When a •N≡Si2Ga dangling bond with the N replaced by Se, near the interface of Si$_3$N$_4$ on polar-face GaN (1.4 Å inside the a-Si$_3$N$_4$ layer, measured from interface 1 with the Ga-face (0001) of GaN) is calculated with HSE06 hybrid DFT (remark: one site in one model; shallow levels aren't counted), the lowest-energy charge state over the entire GaN bandgap is 0.00 e.